Simulation summary

trigonal O₆PoPtSr in P312, (11-20) facet, 8.1 Å thick by PET-MAD-S 1.6 (machine-learned potential) => specific surface energy 1.3 J/m²
cubic In₃Sn in Pm-3m, (111) facet, 8.1 Å thick by DFT-LDA (remark: doubtful: it includes the strain energy of another functional's geometry) => specific surface energy 0.5 J/m²
B19 MoRh, (100) facet, 13.1 Å thick by PET-OMat-S (machine-learned potential) => specific surface energy 2.2 J/m²
cubic NNi₈ in Fm-3m, (111) facet, 8.2 Å thick by r²SCAN => specific surface energy 2.1 J/m²
CdZn3S2Te2 in P3m1, (11-20) surface, 4.1 Å film by r²SCAN => specific surface energy 0.3 J/m²
UPt in R-3m, (11-20) surface, 8.5 Å film by GGA-PBEsol => specific surface energy 1.9 J/m²
trigonal SSb₂Sc₃ in P-3m1, (11-20) facet, 7.8 Å thick by HSEsol+SOC (remark: doubtful: it includes the strain energy of another functional's geometry) => specific surface energy 1.1 J/m²
trigonal Mg₂NiO₃ in P-3m1, (11-20) facet, 8.9 Å thick by HSE => specific surface energy 2.3 J/m²
BaCu2Al in P63/mmc, (10-10) surface, 11.1 Å film by HSE (remark: doubtful: it includes the strain energy of another functional's geometry) => specific surface energy 1.0 J/m²
tetragonal InSn₂Te₄ in I-42d, (110) facet, 3.7 Å thick by PET-OMat-S (machine-learned potential) => specific surface energy 0.2 J/m²
NdP5 in P21/m, (001) surface, 5.2 Å film by GGA-PBEsol (remark: doubtful: the result may owe much to the strain of another method's geometry) => specific surface energy 0.9 J/m²
CaMg2P2O8 in P-3, (10-11) surface, 11.5 Å film by HSE => specific surface energy 0.5 J/m²
LaPdZnGa2 in I-4m2, (100) surface, 8.7 Å film by HSE12s (remark: doubtful: it includes the strain energy of another functional's geometry) => specific surface energy 1.2 J/m²
Ta4CoSi in I422, (100) surface, 12.2 Å film by GGA-PBEsol => specific surface energy 3.3 J/m²
monoclinic Au₂La₈Pt in C2/m, (110) facet, 15.0 Å thick by PET-MAD-S 1.6 (machine-learned potential) => specific surface energy 0.7 J/m²
monoclinic Mo₅Nb in C2/m, (010) facet, 8.9 Å thick by r²SCAN => specific surface energy 2.9 J/m²
monoclinic AuCsSeTe₂ in C2/c, (010) facet, 13.2 Å thick by HSE => specific surface energy 0.1 J/m²
cubic Ca₆OSn₂ in Fm-3m, (111) facet, 22.5 Å thick by GGA-PBEsol => specific surface energy 0.9 J/m²
Nb4MoGe3 in I4/mcm, (101) surface, 4.5 Å film by HISS (remark: doubtful: it includes the strain energy of another functional's geometry) => specific surface energy 2.0 J/m²
Mg2Cd2HgS5 in Cm, (010) surface, 8.2 Å film by GGA-PBEsol => specific surface energy 0.5 J/m²
hexagonal CaHgSn in P6₃mc, (10-10) facet, 8.3 Å thick by PET-OMat-S (machine-learned potential) => specific surface energy 0.8 J/m²
tetragonal C₄HfNb₂V in I4/mmm, (100) facet, 4.4 Å thick by MACE-MPA-0 (machine-learned potential) => specific surface energy 1.8 J/m²
tetragonal Ni₂VZn in P4/mmm, (110) facet, 3.6 Å thick by r²SCAN+rVV10 => specific surface energy 2.6 J/m²
hexagonal CuNiTa in P-6m2, (11-20) facet, 10.3 Å thick by GGA-PBEsol => specific surface energy 2.7 J/m²
ZrPd3 in I4/mmm, (100) surface, 5.9 Å film by GGA-PBEsol => specific surface energy 2.2 J/m²
U2AsN2 in P-3m1, (11-20) surface, 7.6 Å film by GGA-PBEsol => specific surface energy 1.6 J/m²
tetragonal Al₅Ir₄Ta in P4/mmm, (110) facet, 8.3 Å thick by SCAN+rVV10 (remark: doubtful: it includes the strain energy of another functional's geometry) => specific surface energy 2.7 J/m²
hexagonal Ga₄Ge₂Sc₃ in P-62m, (10-10) facet, 11.9 Å thick by HSE12 (remark: doubtful: it includes the strain energy of another functional's geometry) => specific surface energy 0.9 J/m²
rhombohedral CoFe₂Mn₂ in R-3m, (10-11) facet, 8.4 Å thick by GGA-PBEsol (remark: doubtful) => specific surface energy 3.2 J/m²
hexagonal HfPo in P6₃/mmc, (11-20) facet, 9.3 Å thick by MS-PBEl (remark: doubtful: it includes the strain energy of another functional's geometry) => specific surface energy 0.7 J/m²
monoclinic Ge₂NiPt in P2₁/m, (010) facet, 3.6 Å thick by r²SCAN => specific surface energy 1.1 J/m²
hexagonal Pd₂SbY in P6₃/mmc, (11-20) facet, 11.3 Å thick by optB88-vdW (remark: doubtful: it includes the strain energy of another functional's geometry) => specific surface energy 1.2 J/m²